| Compound | Space group | Functional | Result |
|---|---|---|---|
| WCo2Ir | Ama2 | r2SCAN | electric field gradient (EFG) Vzz at iridium nuclei -10.9 ×10²¹ V/m²; asymmetry parameter of the electric field gradient at Ir 0.21; magnitude of the Ir quadrupole coupling constant 215 MHz; highest pure quadrupole resonance frequency of iridium 108 MHz |
| CaIrIn3Ga | Pmma | r2SCAN | electric field gradient (EFG) Vzz at iridium nuclei -2.69 ×10²¹ V/m²; asymmetry parameter of the electric field gradient at Ir 0.69 |
| CaIrPtSi2 | I-4m2 | r2SCAN | electric field gradient (EFG) Vzz at iridium nuclei -11.5 ×10²¹ V/m²; asymmetry parameter of the electric field gradient at Ir 0.00 |
| Rh4AuZnGa2 | P4/mmm | r2SCAN | electric field gradient (EFG) Vzz at gold nuclei -1.45 ×10²¹ V/m²; asymmetry parameter of the electric field gradient at Au 0.00; magnitude of the Au quadrupole coupling constant 19.2 MHz; highest pure quadrupole resonance frequency of gold 9.61 MHz |